At the PBE level, orthorhombic Mg2CuO3 [No. 71] shows a DOS near E_F (about ±0.2 eV) of 0.483 states/eV per atom, a spin polarisation near the Fermi level of -73.73 % and a highest spin moment of any atom of 0.593 μB.